Computed values

elemental silicon, N_Si-Au_Si pair, charge -1, spin 1/2, about Cs symmetry, nucleus: Si with 4 Si at 2.31 to 2.36 Å, 3.83 Å from the atom with the most spin, mean of 2 alike
functional: PBEsol on HSE06 geometries
remark: the isotropic part lacks core polarization
²⁹Si a_iso: -19.4 MHz
b(²⁹Si) (A∥ = a + 2b): -2.42 MHz